Sr3Al2Sb4 (No. 12) | r2SCAN+rVV10 | electronic density of states N(E_F) with SO coupling: 0.07 per eV per atom
Hf2NbBi (No. 123) | r²SCAN | electronic density of states N(E_F) with SO coupling: 0.60 per eV per atom
FePt5P (P4/mmm) | r²SCAN | electronic density of states N(E_F) with SO coupling: 0.25 per eV per atom | cohesive energy with SOC: 5.19 eV/atom
MnPd12Au5 (C2/m) | r²SCAN | electronic density of states N(E_F) with SO coupling: 0.94 per eV per atom
Y2UPuP4 (P2/m) | r²SCAN | electronic density of states N(E_F) with SO coupling: 0.54 per eV per atom
MnNi2Au (No. 123) | r²SCAN | electronic density of states N(E_F) with SO coupling: 0.67 per eV per atom
SrPd2Bi (No. 59) | r2SCAN+rVV10 | electronic density of states N(E_F) with SO coupling: 0.52 per eV per atom
Cs6Au4H (No. 128) | r²SCAN | electronic density of states N(E_F) with SO coupling: 0.53 per eV per atom
PuAu2Zn3 (P6/mmm) | r²SCAN | electronic density of states N(E_F) with SO coupling: 0.77 per eV per atom
TaNbAl2 (P4/mmm) | r²SCAN | electronic density of states N(E_F) with SO coupling: 0.40 per eV per atom | cohesive energy with SOC: 5.57 eV/atom
Pu2Rh3Al (No. 166) | r²SCAN | electronic density of states N(E_F) with SO coupling: 0.65 per eV per atom
Pt12Si5 (No. 87) | r²SCAN | electronic density of states N(E_F) with SO coupling: 0.38 per eV per atom | cohesive energy with SOC: 5.54 eV/atom